an adatom of Ge on free-standing monolayer 2H-MoTe2 / dielectric-dependent range-separated hybrid r²SCAN (remark: such values missed their lab check) / transition level above valence band (+2/+1) 0.39 eV / transition level below conduction band (+2/+1) 1.51 eV / transition level relative to the vacuum level (+2/+1) -5.01 eV / transition level above valence band (+1/0) 0.72 eV / transition level below conduction band (+1/0) 1.18 eV / transition level relative to the vacuum level (+1/0) -4.68 eV
tricarbonyl(1,3-cyclohexadiene)ruthenium adsorbed on bare Cu2O(111), coverage 0.81 per nm², reacted: split into RuC3O3 (on Cu and O) and C6H8 (on Cu), 4 Ru-C bonds opened / RPBE-D3//r²SCAN+rVV10 (remark: not checked against measurements; other products may be lower) / reactive adsorption energy from the gas (negative if exothermic) -2.20 eV